Calculations on Pt3TeSe3S2 (R3) with r²SCAN (remark: doubtful: it includes the strain energy of another functional's geometry) yield a ΔEf of -0.41 eV atom⁻¹. With PBEsol, we obtain for the (0001) surface plane of beta-Sn3N4 (film thickness 6.9 Å) a specific surface energy of 1.38 J m⁻². With RPBE, we obtain for the (10-10) surface plane of CoCuSn2 (P-3m1) (film thickness 13.8 Å) an electron work function of 3.89 eV. As measured, Nb (Im-3m) has a bulk modulus of 170 GPa (bcc). Calculations on Nb (Im-3m) with PBEsol yield a bulk modulus B0 of 182 GPa. With rev-vdW-DF2, we obtain for NiPO3 (C2/m) (remark: not the ground state) a ΔEf of -1.41 eV atom⁻¹. With PET-MAD-S 1.6 (machine-learned potential), we obtain for the (11-20) surface plane of TiW2CN2 (P-6m2) (film thickness 7.2 Å) a specific surface energy of 3.37 J m⁻². With HSE06@PBE, we obtain for the (11-20) surface of ferroelectric LiTaO3 (R3c) (5.2 Å film) an electron affinity of 1.94 eV. Calculations on N substituting for C in lonsdaleite (C) (P63/mmc) (1 in 48) with revPBE+D3(BJ) (remark: doubtful: it includes the strain energy of another functional's geometry) yield a ΔE_sub of 4.54 eV. Calculations on Ag2Au3In5 (Pm) with r²SCAN yield a cell volume per atom of 21.7 Å³/atom. Calculations on the (11-20) surface plane of AlGaP2 (P3m1) (film thickness 9.7 Å) with HSE06@PBE yield an ionisation energy of 6.07 eV. Calculations on Ta2NbGe3Si3 (C2) with PBE yield a cell volume per atom of 15.5 Å³/atom. With PBEsol, we obtain for Al2TaNbO8 (Cm) a mean separation ⟨d⟩ between aluminum and its 6 closest neighbors of 1.915 Å.